First-principles data

Eu₆NpO₁₂ [R-3, #148] | r2SCAN | magnetic polarization J: 1.53 T
BiGeTe₃ [P2₁/m, #11] | r²SCAN+rVV10 | Fermi-level DOS projected onto Bi 6s orbitals (per eV per Bi atom): 0.044 | Fermi-level DOS projected onto Bi 6p orbitals (per eV per Bi atom): 0.074 | Fermi-level DOS projected onto Ge 4s orbitals (per eV per Ge atom): 0.20 | Fermi-level DOS projected onto Ge 4p orbitals (per eV per Ge atom): 0.11 | Fermi-level DOS projected onto Te 5s orbitals (per eV per Te atom): 0.007 | Fermi-level DOS projected onto Te 5p orbitals (per eV per Te atom): 0.37